First-principles data

* low-density amorphous InGaZnO4 (4.75 g/cm³) with an O vacancy, 168-atom sample no. 6: HISS (remark: a learned potential made the glass; not checked against measurements) energy separation EC − ET for the +2/0 transition between the lowest-energy sites of the two charge states 0.30 eV